First-principles data

## C13H11Br2N2Sb (space group Cm)
DFT (PBEsol) results
remark: without LO-TO splitting
highest optical phonon frequency at Γ: 3115 cm^-1

## Au2Sn3Pb (space group Pn-3m)
DFT (PBEsol) results
remark: without LO-TO splitting
highest optical phonon frequency at Γ: 132 cm^-1

## TiTaNiGe5 (space group P4/mmm)
DFT (PBEsol) results
remark: without LO-TO splitting
highest optical phonon frequency at Γ: 275 cm^-1

## Co2PtPdSi2 (space group P-4m2)
DFT (PBEsol) results
remark: without LO-TO splitting
highest optical phonon frequency at Γ: 412 cm^-1